Simulation summary

- otherwise Cl-covered Si(001) with a (2×1) reconstruction, reaction SiH2Cl2(g) → SiHCl2* + H* (dissociative adsorption) at the two atoms of one dimer (bare Si and bare Si), lateral cell area of 2.36 nm²: r2SCAN+rVV10 (remark: not checked against measurements) adsorption energy prior to reaction, negative for binding -0.65 eV, reaction energy relative to the separated reactants -2.33 eV